First-principles data

compound & symmetry & system & theory & remark & result \\
\hline
intermetallic MnFe$_{2}$Pt$_{8}$ & C2/m & (0 0 1)-oriented surface, 11.8 Å film & vdW-DF2 & - & net magnetic moment μ 1.1 μB/atom \\
ruthenium nickel silicide RuNiSi & Pnma & - & MACE-MPA-0 (machine-learned potential) & - & enthalpy of formation -0.5 eV per atom \\
molybdenum vanadium carbide MoVC$_{2}$ & - & (10$\bar{1}$0)-oriented slab, about 10 Å thick, with Ge for the outermost C & OFR2 & - & work function 5.0 eV \\
Ti5Pt5Ge2Si3 & Imm2 & Nb substituting for Ti (site 1 of 3), 1 in 10 & r2SCAN & - & unit-cell parameter a 4.179 Å; lattice parameter b 20.90 Å; cell length c 5.909 Å; average distance from the dopant site to its 4 nearest neighbors 2.560 Å; relative change in volume per atom 0.560 % \\
Pb$_{4}$S$_{4}$SeSn & Cm & (0 1 0)-oriented surface, 4.2 Å film & HSE06 & - & surface formation energy 0.1 J/m2 \\
As$_{4}$CuGe$_{3}$ & Pmn2$_{1}$ & (0 1 0)-oriented surface, 13.3 Å film & r2SCAN & - & surface formation energy 0.5 J/m2 \\
ordered Sn$_{0.125}$Si$_{0.375}$Ge$_{0.5}$ & Fmm2 & neutral tin vacancy, 32-atom cell & r2SCAN & - & mean outward displacement of first-shell atoms from the defect site -0.195 Å; largest atomic shift in the host crystal 0.469 Å \\
In4AlSb5 & F222 & Si substituting for In (site 2 of 2), 1 in 12 & BEEF-vdW & doubtful & substitution energy 1.3 eV \\